orthorhombic N4 Si1 Sr1 W1 in Pca2₁ by DD-r2SCANH with spin-orbit coupling → excess of the least direct gap over the band gap by DD-r2SCANH 0.12 eV
rhombohedral PtSe₂ (platinum diselenide) in R3̄m by DD-r2SCANH with spin-orbit coupling → excess of the least direct gap over the band gap by DD-r2SCANH 0.44 eV
kesterite-type Ag₂ZnGeS₄ by DD-r2SCANH with spin-orbit coupling → excess of the least direct gap over the band gap by DD-r2SCANH 0.00 eV
orthorhombic O8 Sn1 Zr3 in Pmmm by DD-r2SCANH with spin-orbit coupling → excess of the least direct gap over the band gap by DD-r2SCANH 0.00 eV
orthorhombic KMgPO₄ (potassium magnesium phosphate) in Pna2₁ by DD-r2SCANH → excess of the least direct gap over the band gap by DD-r2SCANH 0.00 eV
ZnAlSiN3 in Cm by DD-r2SCANH with spin-orbit coupling → excess of the least direct gap over the band gap by DD-r2SCANH 0.07 eV
monoclinic Mo2 O7 Sr1 in C2/c by DD-r2SCANH with spin-orbit coupling → excess of the least direct gap over the band gap by DD-r2SCANH 0.02 eV
orthorhombic Al1 As1 Ga1 Li1 Te2 in Cmc2₁ by DD-r2SCANH with spin-orbit coupling → excess of the least direct gap over the band gap by DD-r2SCANH 0.00 eV
triclinic As5 Be1 Cu1 Si3 in P1 by DD-r2SCANH with spin-orbit coupling → excess of the least direct gap over the band gap by DD-r2SCANH 0.52 eV
orthorhombic Sr₂Nb₂O₇ (strontium pyroniobate) in Ima2 by DD-r2SCANH with spin-orbit coupling → excess of the least direct gap over the band gap by DD-r2SCANH 0.21 eV
tetragonal Ce1 Ge1 O8 Zr2 in I4̄2m by DD-r2SCANH with spin-orbit coupling → excess of the least direct gap over the band gap by DD-r2SCANH 0.00 eV
cubic ordered In₀.₂₅Ga₀.₇₅N in P4̄3m by DD-r2SCANH with spin-orbit coupling → excess of the least direct gap over the band gap by DD-r2SCANH 0.00 eV
orthorhombic Bi1 Hf1 O6 V1 in P2₁2₁2 by DD-r2SCANH with spin-orbit coupling → excess of the least direct gap over the band gap by DD-r2SCANH 0.00 eV
orthorhombic barium orthosilicate by DD-r2SCANH with spin-orbit coupling → excess of the least direct gap over the band gap by DD-r2SCANH 0.00 eV
tetragonal Al1 As4 Cu1 Si2 in P4̄2c by DD-r2SCANH with spin-orbit coupling → excess of the least direct gap over the band gap by DD-r2SCANH 0.32 eV
tetragonal Cd2 Cl1 P1 in I4̄2d by DD-r2SCANH with spin-orbit coupling → excess of the least direct gap over the band gap by DD-r2SCANH 0.08 eV